Simulation summary

When the reaction O-H* + AlMe2(OiPr) → O-AlMe(OiPr)* + CH4 (first ligand exchange) on amorphous InGaZnO4 with 6.9 OH per nm² (1.16 nm² cell) is calculated with RPBE//r²SCAN+rVV10 (remark: r2SCAN+rVV10 missed its lab check on barriers; one patch of a glass that a learned potential made; the saddle covers only part of the step), the activation energy E_a measured from the adsorbed state is 0.73 eV, the transition state energy E_TS referenced to the non-interacting reactants is -0.51 eV and the reverse barrier from the adsorbed products is 1.85 eV.
We ran HSE06 (partly with r²SCAN force constants) + T-matrix and Boltzmann transport on a vacant As lattice site in zincblende gallium(III) arsenide (q = +1, n_def = 1 × 10²⁰ cm⁻³, no scattering by free carriers) (remark: the same calculation in r2SCAN missed its lab check on dopants that give free carriers; the defect's scattering is probably a little low; a lower structure may have been missed; this charge state may not be the stable one) and found that its phonon thermal conductivity at 300 K with mean free paths limited to 20 nm by boundary scattering is 4.70 W/(m·K), its phonon thermal conductivity at 300 K with mean free paths limited to 100 nm by boundary scattering is 7.54 W/(m·K) and its phonon thermal conductivity at 300 K with mean free paths limited to 1000 nm by boundary scattering is 11.2 W/(m·K).
We ran optB88-vdW//rev-vdW-DF2 on the elementary step CH3C(O)2CHC(CH3)O* + O* → CH3C(O)2CHC(CH2)O* + OH* on Ru(10-15) (remark: not checked against measurements) and found that its energy change of the surface reaction, each species adsorbed on its own is -0.26 eV.
When an extra Co atom in organosilicate glass (SiCOH) with two methyl groups to three Si (Fermi level at mid-gap) is calculated with r²SCAN (remark: not checked against measurements; the glass is a bond-switching model; a higher charge may be more stable), the preferred charge state is 1 e.
When a C atom (bonded to 3 H and N; one of 6 alike) of intact adsorbed Al(NMe2)3 on a-Al2O3 with OH coverage of 7.2 nm⁻² (surface concentration Γ = 0.90 nm⁻²) is calculated with r²SCAN+rVV10 (remark: one small patch, and a learned potential made the glass; the surface is metastable, as it has a lower form; at best metastable, as a reacted form is lower; a bond of the surface opens), the minimum C–H bond length is 1.09 angstrom, the max. C-H bond distance is 1.10 angstrom, the d_C-N is 1.45 angstrom and the height relative to the topmost heavy atom of the surface before adsorption is 2.3 angstrom.
We ran rev-vdW-DF2 on a PhEt overlayer on Mo(111) (1.55 nm² cell, PhEt: ethylbenzene) (remark: not checked against measurements) and found that its ΔE_ads per adsorbate (mean, 0.6 nm^-2, negative = exothermic) is -2.03 eV, its ΔE_ads per adsorbate (mean, 1.9 nm^-2, negative = exothermic) is -2.15 eV, its ΔE_ads per adsorbate (mean, 2.6 nm^-2, negative = exothermic) is -1.63 eV and its ΔE_ads per adsorbate (mean, 3.9 nm^-2, negative = exothermic) is -1.00 eV.
When B on Si's site next to Ga on Si's site in diamond cubic Si (Fd-3m) (charge -1, spin 1/2, about C3v symmetry, nucleus: Si with 4 Si at 2.36 to 2.40 Å, 3.63 Å from the atom with the most spin, mean of 3 alike) is calculated with PBEsol on HSE06 geometries (remark: probably depends on the cell's size; the isotropic part lacks core polarization), the isotropic HFCC of ²⁹Si is -14.7 MHz and the ²⁹Si dipolar hyperfine coupling T (A∥ = a_iso + 2T) is -4.44 MHz.
When a hydroxyl's H at interstitial H (charge -1; with two electrons trapped on metals) in amorphous Ga-Zn mixed oxide with a molar Ga-to-Zn ratio of 1:2 is calculated with r²SCAN (remark: such values missed their lab check, which had only other elements; a learned potential made the glass; some sites may ionize in a larger cell; some sites include a lasting rearrangement of the glass; most sites are probably less stable than at charge +1), the unsigned quadrupolar coupling C_Q of the ²H nucleus, average of 8 sites is 0.227 MHz, the lower end of the range of ²H C_Q magnitudes at 8 sites is 0.131 MHz, the upper end of the range of ²H C_Q magnitudes at 8 sites is 0.295 MHz and the 1σ dispersion in the magnitude of C_Q (e²qQ/h) for ²H over 8 sites is 0.065 MHz.
We ran DD-RSH-CAM on interstitial O in alpha-Si3N4 (P31c) (remark: a lower state may be missing; this method missed its lab check) and found that its (0/+) level relative to the valence band maximum is 1.72 eV, its (0/+) level's depth below the conduction band minimum is 5.53 eV, its (2-/0) level relative to the valence band maximum is 3.27 eV and its (2-/0) level's depth below the conduction band minimum is 3.98 eV.
We ran HSE06 on r²SCAN geometries on an In atom (neighbours O at 2.08, 2.12, 2.18, 2.21, 2.27 and 2.29 Å; nearest metal Zn at 3.11 Å; 3.53 Å from the defect) at an O vacancy (charge +1; the missing O was bonded to 2 In and 2 Zn; nearest metals Zn at 2.0 Å, In at 2.1 Å, In at 2.4 Å, Zn at 2.8 Å and In at 3.4 Å) in amorphous phase of In-Ga-Zn-O with 2:1:3 cation stoichiometry (remark: a learned potential made the glass; it may ionize in a larger cell; this form is never the stable one in HSE06) and found that its l = 0 component of the spin population in the atom's PAW augmentation sphere is 0.004 electrons, its on-site p spin magnetisation within the PAW radius is 0.000 electrons and its d spin density integrated over the atom's PAW sphere is 0.000 electrons.
We ran transition-state theory on rev-vdW-DF2//r²SCAN+rVV10 on the reaction BuPO3H2 → O2P(OH)Bu* + H* (by O-H scission; BuPO3H2 = butylphosphonic acid) on clean (111) surface of platinum (1.07 nm² slab cell, gas phase at 10 Pa) (remark: this method missed its lab check on sticking probabilities; its electronic state is in doubt) and found that its Arrhenius E_a of the reaction from the adsorbed state at 250 °C is 0.57 eV, its log10 of the surface reaction rate constant relative to the adsorbed state, k in s⁻¹, T = 250 °C is 7.2, its log k_b (base 10, backward reaction, s⁻¹) at 250 °C is 9.1 and its log10 of the fraction of impinging molecules that react at 250 °C is -0.2.
We ran r²SCAN+rVV10 on the reaction O-Si(SiCl3)Cl2* + H2O → O-Si(SiCl3)Cl(OH)* + HCl (co-reactant's ligand exchange; following O-H* + Si2Cl6 → O-Si(SiCl3)Cl2* + HCl; the grafted Si is bonded to one O of the surface; SiCl3 = trichlorosilyl) on a-SiO2 surface, OH coverage 4.1 nm⁻² (1.45 nm² supercell) (remark: not checked against measurements; one patch of a glass that a learned potential made) and found that its E_ads before reaction (negative = bound) is -0.54 eV, its reaction energy after desorption of the gaseous product, relative to the separated reactants is -0.28 eV, its energy change from separated reactants to products still adsorbed on the surface is -0.55 eV and its E_des of the gaseous product is 0.28 eV.